Simulation summary

## CHBr3 (space group #173), pressurized to 3 GPa
DD-r2SCANH results
theoretical min. direct gap: 6.049 eV

## In2CuPSe2 (space group #119)
LDA results
volume: 24.1 Å^3/atom

## Ga4PAsSb2 (space group #38), pressurized to 1.5 GPa
r2SCAN+rVV10 results
strong-absorption onset (α = 10 μm⁻¹): 1.851 eV
589 nm reflectivity: 38.73 %
real part of the complex refractive index at 589 nm: 4.148
extinction coefficient k at 589 nm: 0.762
real part of the complex refractive index at 193 nm: 1.132
extinction coefficient k at 193 nm: 2.571

## InGaBi2 (space group C2/m)
PET-MAD-S 1.6 (machine-learned potential) results
lowest q = 0 optical phonon frequency ν_opt (minus sign if imaginary): 25.27 cm^-1